Calculated properties

Q: What does r2SCAN meta-GGA give for magnesium diffusion via vacancies in RhAl (Pm-3m) (substitutional on the Rh site, paired with V_Rh) (remark: not checked against measurements)?
A: The solute–vacancy binding energy (positive = attractive) is 0.21 eV.

Task: estimate the r2SCAN+rVV10//rev-vdW-DF2 result for SiH3Cl adsorbed on Co/Si-terminated CoSi(100) precovered with 13.7 Si per nm² (1.17 nm² cell) (remark: the same calculation in rev-vdW-DF2 missed its lab check on clean surfaces; it may split as it lands; the slab's lower magnetic state isn't used; it binds differently on the clean surface).
Answer: ΔΔE_ads vs. clean surface (positive = weaker binding) 1.43 eV

Task: estimate the r2SCAN on r2SCAN+rVV10 geometries result for a surface Hf atom (bonded to 6 O, and to F of the adsorbate; 1.1 Å below the adsorbate-free surface's top heavy atom; Hf-O 1.97 to 2.62 Å, Hf-adsorbate F 2.16 Å) beside reacted hexafluorobutadiene (split into C4F4 (on Hf and O) and 2 × F (on Hf)) on bare, unpassivated (001) surface of the monoclinic polymorph of HfO2 (adsorbate coverage of 0.95 per nm²) (remark: the surface is metastable, as it has a lower form; other products may be lower).
Answer: ground-state QTAIM charge of Hf 2.64 e and net Bader charge of the core-ionized hafnium atom, core-hole charge included 2.79 e

Task: estimate the r2SCAN on HSE06 geometries result for zinc substituting for lanthanum in hexagonal La2O3 (P-3m1) (charge -2, spin 1/2, about Cs symmetry, nucleus: La with 7 O at 2.38 to 2.82 Å, 3.73 Å from the atom with the most spin, mean of 3 alike) (remark: this charge is never the stable one).
Answer: ∫(ρ↑ − ρ↓) dV over the atom's Voronoi cell 0.036 electrons

Task: estimate the r2SCAN-D4//ωB97X-D3(BJ) result for the bimolecular gas-phase exchange SiH2ClCH3 + BH3 → SiH3Cl + BH2CH3 (remark: not checked against measurements).
Answer: activation enthalpy ΔH‡ at 298 K for the singlet pathway from isolated reactants 35.7 kJ/mol

Task: estimate the DFT (PBEsol) result for the band of the bend of OH bonded to Hf and Zr (the highest in wavenumber of 3 such; one mode per cell) at the reacting site after the step Zr-O-H* + HfCl4 → Zr-O-HfCl3* + HCl (earlier: ZrCl4 binds at O-H and loses Cl as HCl, then H2O replaces the grafted group's Cl with OH, releasing HCl (three times)) on α-cristobalite SiO2(101) with 4.9 single silanols per nm² (1.6 nm² cell) (remark: not checked against measurements; the product may have lower forms).
Answer: IR intensity per cell with the field normal to the surface 46 km/mol

Task: estimate the r2SCAN meta-GGA result for an O atom (bonded to 2 In and 2 Zn; 3.18 Å from the defect) at an O vacancy (charge +2; the missing O was bonded to 1 In and 3 Zn; nearest metals Zn at 2.4 Å, Zn at 2.5 Å, Zn at 2.7 Å, Zn at 3.1 Å and In at 3.1 Å) in amorphous In-Zn-O with In:Zn = 1:5 (remark: such values missed their lab check; a learned potential made the glass; includes a lasting rearrangement of the glass).
Answer: nuclear quadrupole coupling constant C_Q of ¹⁷O 2.21 MHz and asymmetry parameter of the nuclear quadrupole interaction 0.14

Q: What does r2SCAN+rVV10 give for the band of the antisymmetric Ru-C stretch of CH bonded to two C and Ru (mixed with the skeletal bend at CH bonded to two C and Ru; 2 modes per cell) at the reacting site after the step RuCp2 → C10H9Ru* + H* (RuCp2 dissociates at a C-H bond of a ring) on pristine Ru(0001) (supercell cross-section 1.0 nm²) (remark: such values missed their lab check in r2SCAN+rVV10; the product may have lower forms)?
A: The ω_harm (lowest mode of the band) is 406 cm^-1 and the max. harmonic freq. in the band is 415 cm^-1.